DFT-PBEsol predicts that a neutral vacancy on the oxygen sublattice (V_O) (next to 2 Ge and 1 Si) in ordered Ge0.5Si0.5O2 [#113] (relative to the pure elements, supercell of 24 atoms) has a defect formation energy of 4.82 eV.
PET-OMAD-S (machine-learned potential) predicts that neutral aluminum on the niobium site (Al_Nb) in ordered Nb3Al0.5Ga0.5 [#200] (relative to the pure elements, supercell of 32 atoms) has a defect formation energy of -0.35 eV.
DFT-PBE predicts that a neutral iridium self-interstitial (Ir_i) in iridium nickel silicide (IrNi3Si4) [#6] (relative to the pure elements, supercell of 32 atoms) has a defect formation energy of 2.06 eV.
DFT-PBE gives a neutral vacancy on the oxygen sublattice (V_O) (site 2 of 3) in barium strontium niobium oxide (BaSrNb2O6) [#123] (relative to the pure elements, supercell of 30 atoms) (remark: doubtful: it includes the strain energy of another functional's geometry) a defect formation energy of 5.84 eV.
DFT-PBEsol gives a neutral carbon self-interstitial (C_i) in zirconium niobium carbide (Zr3NbC4) [#166] (relative to the pure elements, supercell of 32 atoms) a defect formation energy of 3.77 eV.
DFT-PBE predicts that a neutral hydrogen interstitial (H_i) in ordered Ge0.875Si0.125 [#160] (32-atom supercell, Si-rich conditions) (remark: doubtful) has a defect formation energy of 1.25 eV.
SevenNet-l3i5 (machine-learned potential) predicts that neutral phosphorus on the aluminum site (P_Al) (site 2 of 6) in Al6P4AsSb [#8] (relative to the pure elements, supercell of 36 atoms) has a defect formation energy of 2.40 eV.
rev-vdW-DF2 predicts that a neutral Mo vacancy (next to 5 Se and 1 Te) in W2Mo2Se7Te [Pm] (24-atom cell, from the pure elements) has a defect formation energy of 4.80 eV.
SevenNet-0 (machine-learned potential) gives a neutral vacancy on the niobium sublattice (V_Nb) in A15 Nb3Sb (32-atom supercell, Nb-rich conditions) a defect formation energy of 1.14 eV.
DFT-PBE predicts that a neutral O interstitial in LiAg2 [P-3m1] (27-atom cell, Li-rich) (remark: doubtful) has a defect formation energy of -2.84 eV.
DFT-PBEsol gives a neutral In vacancy in CdZnIn4O8 [F-43m] (28-atom cell, from the pure elements) a defect formation energy of 8.50 eV.
DFT-PBEsol gives a neutral vacancy on the indium sublattice (V_In) (site 3 of 5) in indium aluminum nitride (In5AlN6) [#156] (relative to the pure elements, supercell of 36 atoms) a defect formation energy of 6.32 eV.
DFT-PBEsol gives neutral carbon on the silicon site (C_Si) in 3C-carborundum [#216] (54-atom supercell, C-rich conditions) a defect formation energy of 3.13 eV.
DFT (r2SCAN) gives a neutral Se vacancy (site 1 of 3) in a sheet of Mo4Se7S (36-atom cell, from the pure elements) (remark: doubtful: it includes the strain energy of another functional's geometry) a defect formation energy of 2.40 eV.
DFT-PBEsol predicts that a neutral vacancy on the aluminum sublattice (V_Al) in Ru-Al compound RuAl2 [#123] (24-atom supercell, Ru-rich conditions) has a defect formation energy of 2.37 eV.
MACE-MPA-0 (machine-learned potential) gives a neutral vacancy on the oxygen sublattice (V_O) (site 3 of 4) in sodium lithium aluminum oxide (Na3LiAl4O8) [#5] (relative to the pure elements, supercell of 32 atoms) a defect formation energy of 6.55 eV.
optB88-vdW predicts that a neutral vacancy on the molybdenum sublattice (V_Mo) (site 2 of 3) in WMo3STe7 [#6] (relative to the pure elements, supercell of 48 atoms) (remark: doubtful: it includes the strain energy of another functional's geometry) has a defect formation energy of 1.70 eV.
vdW-DF-cx predicts that a neutral vacancy on the vanadium sublattice (v_V) in 211 MAX phase vanadium aluminium carbide (relative to the pure elements, supercell of 32 atoms) (remark: doubtful: it includes the strain energy of another functional's geometry) has a defect formation energy of 4.02 eV.
PBEsol+D3(BJ) predicts that neutral aluminum on the gallium site (Al_Ga) in indium gallium aluminum arsenide (InGaAlAs3) [#156] (relative to the pure elements, supercell of 24 atoms) has a defect formation energy of -0.22 eV.
r2SCAN+D3(BJ) gives a neutral vacancy on the aluminum sublattice (V_Al) (site 6 of 6) in GaAl6PAs6 [#1] (relative to the pure elements, supercell of 28 atoms) (remark: doubtful: it includes the strain energy of another functional's geometry) a defect formation energy of 4.92 eV.
PET-MAD-S 1.6 (machine-learned potential) gives a neutral vacancy on the arsenic sublattice (V_As) (next to 3 Ga and 1 In) in InGaAsSb [#6] (relative to the pure elements, supercell of 32 atoms) a defect formation energy of 2.56 eV.
DFT-PBEsol predicts that a neutral vacancy on the palladium sublattice (V_Pd) (site 1 of 3) in platinum palladium silicide (PtPd5Si3) [#38] (relative to the pure elements, supercell of 36 atoms) has a defect formation energy of 1.64 eV.
DFT-PBEsol gives a neutral vacancy on the selenium sublattice (V_Se) in Zn3SeTe2 [#119] (relative to the pure elements, supercell of 30 atoms) a defect formation energy of 3.34 eV.
DFT-PBE predicts that neutral tantalum on the titanium site (Ta_Ti) (site 1 of 2) in tantalum titanium nitride (TaTi3N4) [#164] (relative to the pure elements, supercell of 32 atoms) has a defect formation energy of 0.74 eV.